First-principles data

[r2SCAN+rVV10//rev-vdW-DF2] the reaction SiHCl2* → SiHCl* + Cl* on Si-terminated TaSi2(10-12) (remark: the same calculation in rev-vdW-DF2 missed its lab check): activation energy (Ea) relative to the adsorbed reactant state = 0.29 eV
[ωB97M(2)//PBE0-D3(BJ)] the gas-phase reaction Cu(acac)(NCMe) → Cu(acac) + MeCN, NCMe: acetonitrile, acac: acetylacetonato (remark: this method missed its lab check): DH_298 (bond dissociation enthalpy) = 124.9 kJ mol⁻¹
[optB88-vdW//rev-vdW-DF2] CCCH2CH(O)O(a) → CCCH2CHO(a) + O(a) on the W(110) facet (remark: the same calculation in rev-vdW-DF2 missed its lab check): activation energy (Ea) relative to the adsorbed reactant state = 0.50 eV
[PBE0-D3(BJ)] gas-phase reaction ReCp(CO)2(N2) → ReCp(CO)(N2) + CO (remark: not checked against measurements; a ground state's spin is unsure): DH_298 (bond dissociation enthalpy) = 297.0 kJ mol⁻¹, reaction entropy at a temperature of 298 K and a pressure of 1 bar = 163 J/(mol K)
[LDA on r2SCAN+rVV10 geometries] a free-standing (110) film of 10 cation layers cut from rock salt (Fm-3m) MgO, 2×2 cell, with 2 HF taken up on each face per 50 Å² cell (remark: not checked against measurements; sensitive to the arrangement of H): absolute value of the vacuum-level discontinuity across the film = 0.00 eV
[r2SCAN with HSE06 band edges] B-tantalum pentoxide, C_Ta defect (remark: such peaks were too low in GaN; this method missed its lab check on levels): emission peak energy for radiative electron capture in charge state 0 = 2.20 eV
[HSE06 on r2SCAN+rVV10 geometries] polar orthorhombic (Pca21) Hf0.5Zr0.5O2 with Ca on 6.25% of the cation sites and W on 6.25% of the cation sites, stress-free, one quasi-random Hf14Zr14Ca2W2O64 cell, lowest unconstrained path found for polarization reversal in 32 formula units (remark: not checked against measurements): energy barrier to polarisation reversal, ΔEb = 14.4 meV per formula unit
[ωB97M-V//r2SCAN+rVV10] otherwise H-covered Si(001)-2×1, reaction H* + Br* → HBr(g) (recombinative desorption) at the two atoms of one dimer (Si-H and Ge-Br), 2.36 nm² cell (remark: r2SCAN+rVV10 missed its lab check on barriers; the saddle may be that of another motion): activation energy Ea = 2.53 eV, reverse activation energy from the adsorbed products = 0.01 eV, maximum uphill energy along the full pathway through desorption, from any state to any later one = 2.78 eV
[transition-state theory on optB88-vdW//r2SCAN+rVV10] SiOCH, modeled as methylated amorphous SiO2 with 2.8 Si-CH3 and 1.4 OH per nm², reaction O-H* + AsH3 → O-AsH2* + H2, 1.45 nm² cell, gas at 10 Pa (remark: r2SCAN+rVV10 missed its lab check on sticking probabilities; one patch of a glass that a learned potential made; the slab may have a lower form): log10 of net reaction events per site per second at 150 °C, disregarding competing reactions = -23.4, log10 of net reaction events per site per second at 250 °C, disregarding competing reactions = -18.8, log10 of net reaction events per site per second at 350 °C, disregarding competing reactions = -15.6, log10 of net reaction events per site per second at 450 °C, disregarding competing reactions = -13.3
[ωB97X-D3(BJ)] gaseous SiH(OH)2⁻, singlet, anion of: hydridodihydroxosilicon: zero-point vibrational energy = 0.948 eV, lowest normal-mode frequency (harmonic) = 212 cm⁻¹, maximum harmonic vibrational wavenumber = 3922 cm⁻¹
[rev-vdW-DF2//r2SCAN+rVV10] NMe3 adsorbed on hydroxylated monoclinic ZrO2(-111), with 4.5 bridging OH per nm², coverage 0.75 per nm², intact (remark: not checked against measurements): adsorbate binding energy Eb (more negative = stronger binding) = -0.96 eV
[r²SCAN] Gd-doped polar orthorhombic ZrO2 (Pca2₁) with Gd on 6.25% of cation sites and charge-compensating vacancies on 1.56% of O sites, (001) film at -3% biaxial strain, one quasi-random Zr30Gd2O63 cell, uniform polarization reversal with the polar and spacer layers swapping roles (remark: not checked against measurements): energy barrier to polarisation reversal, ΔEb = 28.3 meV per formula unit, E_reversed − E_initial (dopants fixed in place) = 16.2 meV per formula unit, spontaneous polarization Ps (half the switched charge along c) = 53.7 μC/cm²